First-principles data

formula & case & method & remark & result \\
\hline
amorphous In-Ga oxide (In:Ga = 3:1) & O atom (bonded to 3 In and 1 Ga; 2.95 Å from the defect) at an O vacancy (charge 0; the missing O was bonded to 4 In; nearest metals In at 1.7 Å, In at 2.3 Å, In at 2.6 Å, In at 2.7 Å and Ga at 2.9 Å) & HSE06 on r2SCAN geometries & such values missed their lab check; a learned potential made the glass; it may ionize in a larger cell & ¹⁷O NMR quadrupolar coupling parameter C_Q -3.27 MHz \\
gaseous BClBr & name: bromochloroboron & binary-encounter-Bethe (BEB) theory on G0W0 levels//ωB97X-D3(BJ) & this method missed its lab check & total electron-impact ionization cross section at the peak 9.37 Å² \\
hexagonal lanthanum sesquioxide & fluorine incorporated on the oxygen sublattice neighboring germanium incorporated on the lanthanum sublattice, ground-state configuration in each charge state & DD-r2SCAN & not checked against measurements & relaxation volume of the defect with charge 0 4.0 Å^3; rate of change of formation energy with (001) in-plane biaxial tensile strain at charge 0 36 meV/%; dE_f/dε for uniaxial stress ∥ [100] (ε > 0 in tension, q = 0, min. over orientations) -3 meV/%; rate of change of the formation energy with uniaxial-stress tensile strain along [100], q = 0, highest value over orientations 16 meV/% \\
bare Co(0001) substrate & ordered monolayer of the phosphonic acid C12H24F3O3P (R-PO(OH)2 → RPO3H* + ½ H2, R = 12,12,12-trifluorododecyl), areal density 3.17 nm⁻², 1-molecule supercell & optB88-vdW on rev-vdW-DF2 geometries & not checked against measurements; noisy by about 0.05 eV & WF of the uncoated surface 5.24 eV \\